DFT results

Si-I, substitutional arsenic atom paired with a substitutional selenium atom, spin-1/2 defect with charge 0 in a roughly C_3v configuration | r²SCAN on HSE06 geometries (remark: probably depends on the cell's size) | net spin on all the As atoms: 0.01 electrons | net spin on all the Se atoms: 0.02 electrons | net spin on all the Si atoms: 0.98 electrons
ZB AsGa, iridium replacing gallium, net charge 0, S = 1 spin state, roughly Cs-symmetric | HSE06 (remark: the ground state is unsure) | net spin on all the As atoms: 0.71 electrons | net spin on all the Ga atoms: 0.35 electrons | net spin on all the Ir atoms: 0.94 electrons